Computed values

B22P3SeS3 [P-3m1] by HSE06 → theoretical electronic band gap 3.76 eV
BaMgPbSb [P-3m1] by optB86b-vdW → theoretical electronic band gap 0.00 eV